DFT results

DFT-LDA predicts that In₂Ga₄PSbAs₄ in Pm has an energy of mixing from In2Ga4PAs5 and In2Ga4PSb5 in the Pm structure of 12.85 meV/atom.